{"compound": "CaPd6Cu6", "space_group": "#71", "method": "r²SCAN", "unscreened free-carrier plasma energy ħω_p [eV]": 4.30, "minimum unscreened plasma energy over polarizations [eV]": 4.19, "lowest plasmon frequency [eV]": 7.54, "localised surface plasmon Q factor (−ε_1/ε_2) for 633 nm light": 0.31, "fraction of incident sunlight absorbed by an opaque specimen [%]": 38, "luminous transmittance T_lum for a 10 nm thin film [%]": 28}
{"compound": "CaU(PO4)2", "space_group": "#62", "method": "r2SCAN+U", "b-axis hole effective mass [m_e]": 18}
{"compound": "Ba3Au4Si4", "space_group": "C2/m", "method": "r²SCAN", "second-order elastic constant C46 [GPa]": 1.0}
{"compound": "YAg6F12", "space_group": "#148", "method": "r²SCAN", "B_0 [GPa]": 61}
{"compound": "Li7MoO6", "space_group": "#1", "method": "r2SCAN+U", "CBM effective mass [m_e]": 4.70}
{"compound": "Ta2Ni3Ru3", "space_group": "#47", "method": "r²SCAN", "first-neighbor distance r(Ni–Ni) [Å]": 2.61, "distance between the nearest tantalum and ruthenium atoms [Å]": 2.62, "distance between the nearest nickel and ruthenium atoms [Å]": 2.63}
{"compound": "SrAlH5", "space_group": "Pbcm", "method": "r²SCAN", "VB1–VB2 splitting [eV]": 0.55}
{"compound": "Zr2NiIr", "space_group": "#38", "method": "r²SCAN", "volume per atom [Å^3/atom]": 18}
{"compound": "C14H18N4O2", "space_group": "#2", "method": "r2SCAN+rVV10", "m_e* (10° from [110]) [m_e]": 8.8, "effective electron mass at 13° to the a direction [m_e]": 35}
{"compound": "Pt6Al2B", "space_group": "#225", "method": "r²SCAN", "Pt 5d contribution to N(E_F) in states per eV per Pt atom": 0.44, "Al 3p contribution to N(E_F) in states per eV per Al atom": 0.40, "B 2p contribution to N(E_F) in states per eV per B atom": 0.21}
{"compound": "MgSe2", "space_group": "#194", "method": "r2SCAN+rVV10", "VB1–VB2 splitting [eV]": 0.22}
{"compound": "SrPtSn2Ge", "space_group": "I4mm", "method": "r²SCAN", "small-sphere absorption in water over the 400–700 nm range [μm²/μm³]": 13, "small-sphere absorption in water over the 700–1350 nm range [μm²/μm³]": 5.2}
{"compound": "KMnP", "space_group": "#129", "method": "r²SCAN", "in-plane electron effective mass m*_ab [m_e]": 1.6, "electron mass parallel to the c-axis [m_e]": 1.5}
{"compound": "Ni12Ga3As", "space_group": "P4/mmm", "method": "r²SCAN", "second-order elastic constant C11 [GPa]": 293, "second-order elastic constant C12 [GPa]": 157, "second-order elastic constant C13 [GPa]": 159, "second-order elastic constant C33 [GPa]": 297, "second-order elastic constant C44 [GPa]": 122, "second-order elastic constant C66 [GPa]": 127}
{"compound": "Cs2Rb2HgSb2", "space_group": "#166", "system": "121Sb Mössbauer spectrum", "method": "r2SCAN+rVV10", "antimony isomer shift referenced to InSb [mm/s]": 0.40, "eQV_zz(Sb) [mm/s]": -10.45, "EFG tensor eigenvalue V_zz for Sb [×10²¹ V/m²]": 23.8, "electric field gradient asymmetry η at the antimony nucleus": 0.00}
{"compound": "K2TmYO4", "space_group": "#10", "method": "r²SCAN", "distance between the nearest thulium and oxygen atoms [Å]": 2.26, "distance between the nearest yttrium and oxygen atoms [Å]": 2.29, "distance between the nearest potassium and oxygen atoms [Å]": 2.76}